1. 2H delafossite CuO₂Y(112̄0) slab, film thickness 8.8 Å: DFT (PBEsol) electron affinity (EA) 1.80 eV
2. Ca2HgI4 in R-3m, sheet, 1 layer: r2SCAN+rVV10 electron affinity (EA) 2.75 eV
3. GeK₂MgSe₄, (100) surface slab, approximately 12 Å thick, indexed in the ordered unit cell, with S on the outermost Se sites: DFT (PBEsol) electron affinity (EA) 3.46 eV
4. SnZrBr6 in R-3, (11-20) surface, 13.6 Å film: r2SCAN+D3(BJ)-ATM (remark: doubtful: the cells may differ in a second way, such as a distortion that only some of them made, so their differences needn't come from the stated change) electron affinity (EA) 4.39 eV
5. HgPo(101̄0) slab in P3₁21, trigonal, film thickness 13.3 Å: rev-vdW-DF2 electron affinity (EA) 4.41 eV
6. alpha-Ga2O3 in R-3c, (0001) surface, 9.0 Å film: r2SCAN meta-GGA electron affinity (EA) 3.53 eV; vs expt.: Ga2O3 (C2/m): electron affinity = 4 eV
7. AsPRh(100) slab in P2₁/c, monoclinic, film thickness 10.9 Å: r2SCAN meta-GGA electron affinity (EA) 5.14 eV
8. MgZn2Se3 in I-4m2, (100) surface, 8.1 Å film: HSE06 hybrid DFT electron affinity (EA) 3.42 eV
9. PbS₂SeSn₂(110) slab in Cmc2₁, orthorhombic, film thickness 5.7 Å: DFT-LDA electron affinity (EA) 3.53 eV
10. AuTlBr4 in C2/m, sheet, 1 layer: r2SCAN meta-GGA electron affinity (EA) 5.62 eV
11. Cd2Hg2SSe3 in P3m1, (11-20) surface, 6.4 Å film: DFT-LDA electron affinity (EA) 4.38 eV
12. SrYAuSe3 in P21/m, (010) surface, 8.2 Å film: HSE12 electron affinity (EA) 3.26 eV
13. CdInPSe, (112̄0) surface slab, ca. 8 Å thick, in the ordered crystal's own setting: r2SCAN meta-GGA electron affinity (EA) 4.00 eV
14. CaRb₂Se₄Sn₂(010) slab in C2/m, monoclinic, film thickness 8.3 Å: HSE06 hybrid DFT electron affinity (EA) 2.75 eV
15. HgTlCl in P4/nmm, (100) surface, 6.5 Å film: r2SCAN+SOC electron affinity (EA) 3.56 eV
16. In3GaNAs3 in Cm, (010) surface, 4.0 Å film: DFT (PBEsol) electron affinity (EA) 3.69 eV
17. Ca3Cu2O5 in Immm, (010) surface, 5.7 Å film: r2SCAN meta-GGA electron affinity (EA) 3.64 eV
18. AsBaCdF(100) slab in P4/nmm, tetragonal, film thickness 10.9 Å: DFT-LDA electron affinity (EA) 3.02 eV
19. Hf₃S₂Se₃Te in Cm, monoclinic, nanosheet, N = 2 layers: optB86b-vdW electron affinity (EA) 5.04 eV
20. Cl₆Cu₂Sn, Au_Cu in a sheet, 1 of 8 replaced: MS-B86bl electron affinity (EA) 4.84 eV
21. Br₃CsK₂(010) slab in Immm, orthorhombic, film thickness 10.3 Å: DFT (PBEsol) electron affinity (EA) 1.51 eV
22. AgP₂ScSe₆, Te_Se in a sheet, 1 of 18 replaced: TM electron affinity (EA) 3.98 eV
23. AlNaSi(100) slab in P4/nmm, tetragonal, film thickness 8.2 Å: DFT (PBEsol) electron affinity (EA) 3.30 eV
24. alpha-OSn, nanosheet, N = 3 layers: r2SCAN meta-GGA electron affinity (EA) 3.75 eV; vs expt.: OSn (P4/nmm): electron affinity = 3.8 eV (printed film about 4 nm thick, UPS)